RPBE at r²SCAN's lattice gives interstitial aluminum (Al_i) in AlN (charge +1, Cs symmetry) an aluminum–nitrogen distance for the shortest bond at the defect in a 72-site supercell of 1.842 Å.